Computed values

[a collision-limit estimate on r2SCAN-D4//PBE0-D3(BJ)] gas-phase reaction [SrMe2]2 → 2 SrMe2 (remark: not checked against measurements): log10 of an upper bound on the high-pressure rate constant in s⁻¹ (200 °C) = -6.1, log10 of an upper bound on the high-pressure rate constant in s⁻¹ (300 °C) = -1.8, log10 of an upper bound on the high-pressure rate constant in s⁻¹ (400 °C) = 1.2
[LC-ωPBE-D3(BJ)/SMD//B3LYP-D4] hydrolytic Ta–N bond scission by H2O in aqueous solution (oxidised tantalum nitride surface modelled as a TaO(OH)₂-NHTaO(OH)₂ cluster), extra explicit H2O: 3, medium: pure water, reaction: hydrolysis (remark: this method missed its lab check; the change with temperature is unreliable; the metal has fewer neighbors than in many solids, so may react far more easily than its film; the metal may hold too few waters; ωB97M-V's barriers on metals are below measured ones; forms with a further bridge, which can be much lower, were left out): log10 of the Eyring rate per bond in s⁻¹ (80 °C, in pure water) = 5.9, log10 of the Eyring rate per bond in s⁻¹ (160 °C, in pure water) = 7.3
[CCSD(T)//ωB97X-D3(BJ)] the gas-phase dissociative ionization e⁻ + Co(SiH3)(CO)2 → Co(CO)2 + SiH3⁺ + 2 e⁻ (remark: not checked against measurements; a ground state's spin is unsure): thermochemical threshold energy at 0 K = 9.80 eV
[RPBE//rev-vdW-DF2] the reaction AlH3* → AlH2* + H* on Al/Sc-terminated Al3Sc(111) (remark: this method puts whole depositions too far uphill): reaction energy (each species adsorbed separately) = -0.39 eV
[HSE06] charge-compensated Gd/Ge co-doped polar orthorhombic HfO₂ (Pca2_1) with Gd on 12.5% and Ge on 6.25% of cation sites and vacancies on 3.12% of O sites, zero stress, single Hf₂₆Gd₄Ge₂O₆₂ SQS, single domain, axis 1 ∥ long axis, axis 3 ∥ P (fluorite reference) (remark: not checked against measurements): elastic constant C11 = 313 GPa, elastic constant C22 = 365 GPa, elastic constant C33 = 365 GPa, elastic constant C23 = 122 GPa, elastic constant C13 = 97 GPa, elastic constant C12 = 126 GPa
[a collision-limit estimate on CCSD(T)//PBE0-D3(BJ) with Lindemann falloff] the gas-phase reaction Rh(C2H4)2(acac) → Rh(C2H4)(acac) + C2H4, acac: acetylacetonate (remark: not checked against measurements): log10 of an upper bound on the rate constant in s⁻¹ (300 °C, in 100 Pa of N2) = 2.5
[B2GP-PLYP-D3(BJ)//ωB97X-D3(BJ)] gas-phase DEA reaction SnH₂(C₂H₄) + e⁻ → SnH(C₂H₄)⁻ + H (remark: not checked against measurements): thermochemical threshold energy at 0 K = 1.24 eV
[r2SCAN] cubic GaAs (gallium arsenide) (space group F-43m, cubic), fully relaxed (111)[11-2] shear deformation: strain normal to the plane (at 1.4% shear strain) = 0.0 %, strain normal to the plane (at 3.5% shear strain) = 0.0 %, strain normal to the plane (at 7% shear strain) = 0.1 %, strain normal to the plane (at 10.5% shear strain) = 0.1 %, strain normal to the plane (at 14% shear strain) = 0.2 %, strain normal to the plane (at 17.5% shear strain) = 0.2 %
[r2SCAN] amorphous In-Zn oxide (In:Zn = 1:3), Zn atom (neighbours O at 1.89, 1.99 and 2.00 Å; H at 1.71 Å; nearest metal Zn at 2.72 Å; 1.71 Å from the defect) at an O vacancy holding one H (charge -1; as H on metal; the missing O was bonded to 1 In and 3 Zn; nearest metals Zn at 2.0 Å, Zn at 2.1 Å, Zn at 2.4 Å, In at 2.5 Å and Zn at 3.1 Å) (remark: such values missed their lab check; a learned potential made the glass; it may ionize in a larger cell; metals trap two of the electrons, and in HSE06 such forms are almost never as stable as charge +1; includes a lasting rearrangement of the glass): quadrupole coupling C_Q of ⁶⁷Zn = 16.8 MHz, field-gradient asymmetry η = 0.73
[PBEsol + Boltzmann transport with a constant mean free path] orthorhombic PbAu₂P₂ (space group Cmcm, orthorhombic), r²SCAN geometry, a < c < b setting (remark: the same calculation in r2SCAN missed its lab check): apparent carrier density from the size of the mean Hall coefficient at 295 K = 4.88 ×10²² cm⁻³, Hall mobility at 295 K per nm of mean free path = 0.802 cm²/(V s)
[r2SCAN] diamond-cubic germanium (space group Fd-3m, cubic), F at an interstitial site (Fᵢ), most stable geometry for each charge state: isotropic principal value of the elastic dipole (positive if it expands the crystal) (charge -1, Fermi level at the valence band top) = 2.8 eV
[ωB97X-D3(BJ)] gaseous RuH3, name: ruthenium trihydride: Ru-H distance (center to ligand) = 1.561 Å, H-Ru-H angle = 100 degrees
[RPBE//r2SCAN+rVV10] ZnF₂ bulk (space group P42/mnm), etch reaction ZnF2(s) + HNMe2(g) → ZnF(NMe2)(g) + HF(g) (remark: only r2SCAN+rVV10 has a lab check's verdict): overall reaction energy per atom removed = 1.89 eV
[ωB97M-V//ωB97X-D3(BJ)] gas-phase dissociation HfEtCl3⁻ → HfCl3⁻ + C2H5 (remark: not checked against measurements): dissociation energy at 0 K = 2.63 eV
[RPBE//r2SCAN+rVV10] W(110) + 7.1 O/nm² (adsorbed on the bare surface), reaction 1/2 O2(g) → O(surface), 0.85 nm^2 surface supercell (remark: r2SCAN+rVV10 missed its lab check): mean reaction energy (from zero up to this coverage) = -3.82 eV, mean reaction energy (from 4.7 per nm² up to this coverage) = -3.79 eV
[ωB97M-V/C-PCM//B3LYP-D4] aqueous cleavage of the Si-O bond of Si(OSi(OH)3)2F-OSi(OH)3 (a cluster model of SiO2) by H3PO4, 3 added explicit waters, c(etchant) = 1 mol/L, along the associative path (remark: this method missed its lab check; the change with temperature is unreliable): log10 of the Eyring rate per bond in s⁻¹ (80 °C, 1 mol/L of etchant) = -1.3, log10 of the Eyring rate per bond in s⁻¹ (160 °C, 1 mol/L of etchant) = -1.0
[rev-vdW-DF2] BHN(CH3)2 adsorbed on Mo(110): net Bader charge on the adsorbate = -0.60 e, work function change on adsorption (one adsorbate per 1.12 nm²) = -0.71 eV, highest harmonic wavenumber of the adsorbate = 2995 cm-1
[r2SCAN+rVV10] amorphous Al₂O₃ surface with an OH density of 7.2 nm⁻², reaction [C2H3O2]* + Mo(CO)6 → [C2H3O2]Mo(CO)5* + CO at a full inhibitor layer of acetic acid (bound by AcOH + OH* → C2H3O2* + H2O; 5.4 per nm²), less one molecule per cell,, simulation cell cross-section 1.11 nm² (remark: not checked against measurements; one patch of a glass that a learned potential made; the reference layer relaxed to a lower form; the slab has a lower form): transition-state energy (relative to the separated reactants) = 0.51 eV, activation barrier (from the adsorbed state) = 1.25 eV, reaction energy (from the separated reactants to the adsorbed products) = 0.11 eV, reaction energy (from the separated reactants to the separated products) = 0.04 eV
[r2SCAN+rVV10] AlMe3 adsorbed on bare GaP(110), coverage 0.80 per nm², intact (remark: this method missed its lab check; counts from the monomer, though the vapour can be largely dimers): adsorption energy (negative if bound) = -1.42 eV
[transition-state theory on optB88-vdW//r2SCAN+rVV10] bare ruthenium(0001), reaction HfCp(NMe2)3 → Hf(C5H5)(NMe2)2* + NMe2* (HfCp(NMe2)3 = (cyclopentadienyl)tris(dimethylamido)hafnium) at a full inhibitor layer of 1,3-dimethylimidazol-2-ylidene (bound by IMe → C5H7N2* + ½ H2; 3.8 per nm²), less one molecule per cell,, 10 Pa gas pressure, 1.57 nm² cell (remark: not checked against measurements; with estimated vibrations): log10 of the rate constant of the reaction from the adsorbed state in s⁻¹ (250 °C) = -19.6
[r2SCAN molecular dynamics] bare AlN(10-10), recoil ejection of Al from the surface, kick along the outward normal to the Al atom, which has 3 Al-N bonds to the surface and lies 0.21 Å below the highest atom, 0.93 nm² cell at 0 K, one trajectory after a recoil of 13.92 eV: force pulling the Al back (at 54.19 fs) = 1.67 eV/Å, force pulling the Al back (at 67.59 fs) = 1.21 eV/Å, force pulling the Al back (at 83.06 fs) = 0.60 eV/Å
[RPBE//rev-vdW-DF2] loss of a C atom from CNH* to the Co/Si-terminated CoSi₂(110) surface, leaving NH* + C* (remark: not checked against measurements): reaction energy (each species adsorbed separately) = -0.19 eV
[HSE06-D3(BJ)//r2SCAN+rVV10 with a ωB97M-V cluster correction] Si(100)-(2×1), with one OH and one H on each dimer, and every OH on the same side of the row, reaction O-H* + AlMe3 → O-AlMe2* + CH4 (first ligand exchange), 1.18 nm² cell (remark: not checked against measurements): adsorption energy before reaction (negative if bound) = -1.33 eV, reaction energy (from the separated reactants to the separated products) = -2.44 eV, reaction energy (from the separated reactants to the adsorbed products, before desorption) = -2.61 eV, desorption energy of the gaseous product = 0.17 eV
[r2SCAN+rVV10] Si₃₀C₁₀O₅₅H₃₀ supercell representing OSG (SiCOH) with 1 terminal methyl per 3 Si, reaction Si-CH3 + NH3 → Si-NH2 + CH4 of one molecule with one Si-CH3 bond, attack on Si bonded to 3 O and 1 C, cleaving one typical 1.83 Å bond to C that carries 3 H and 1 Si, at 109°, 111° and 112° to that bond (remark: this method missed its lab check on reaction energies; the glass is a bond-switching model): reaction energy (from the free gas and the empty glass, with the by-product removed to the gas, negative if favourable) = -0.68 eV